Computed values

According to GGA-PBE, monoclinic La2ScInO6 (P21/c) has an atomic volume of 14.1 Å3/atom. According to GGA-PBEsol, Nowotny–Juza LiZnAs has an atomic volume of 17.0 Å3/atom.